TiCoPdIn [P4/nmm]
functional: PBEsol
formation energy: -0.5 eV per atom

Ni6MoNb [P-6m2, No. 187], 1/1 superlattice
functional: SevenNet-l3i5 (machine-learned potential)
shear modulus (Hill average): 35.60 GPa
Young's modulus (Hill average): 101.3 GPa
highest zone-centre vibration of the computed cell: 251.4 cm⁻¹
Poisson's ratio (Hill average): 0.423
longitudinal speed of sound in a polycrystal: 5.373 km/s
transverse speed of sound in a polycrystal: 1.957 km/s

VSeS [P-3m1, No. 164], 2/2 superlattice
functional: MS1
density of states within about 0.4 eV of the Fermi level: 0.625 states/eV per atom

wurtzite cadmium(II) telluride [P63mc, No. 186]
functional: r2SCAN
elastic constant C44: 11.39 GPa
Poisson's ratio (Hill average): 0.348
longitudinal speed of sound in a polycrystal: 3.224 km/s
transverse speed of sound in a polycrystal: 1.556 km/s
elastic Debye temperature: 158.8 K
expt.: CdTe (F-43m): Debye temperature 162 K; CdTe (zincblende, F-43m): Poisson's ratio 0.41, longitudinal speed of sound 3.4 km/s (300 K), transverse speed of sound 1.7 km/s (300 K)